Calculated properties

compound, symmetry, method, remark, ΔE_f [eV/atom]
rhombohedral GePb₄S₂Se₃, "R3̄m, no. 166", MS-PBEl, doubtful: it includes the strain energy of another functional's geometry, -0.4
tetragonal BaO₆Sc₂Sr₂, "I4/mmm, no. 139", r²SCAN+D3(BJ)-ATM, -, -3.4
tetragonal O₄Rb₃Rh, "I4/mmm, no. 139", GGA-PBEsol, -, -1.1
monoclinic AgAlMgTe₃, "Cm, no. 8", GGA-PBEsol, -, -0.4